With r2SCAN on r2SCAN+rVV10 geometries, we obtain for a surface W atom (bonded to 10 W, and to C of the adsorbate; level with the adsorbate-free surface's top heavy atom) beside intact adsorbed C2H4 on clean W(110) surface (coverage 0.88 × 10¹⁴ cm⁻²) a ground-state partial charge on W from Bader analysis of 0.16 e and a final-state Bader charge of W, including the core-hole charge of -0.42 e.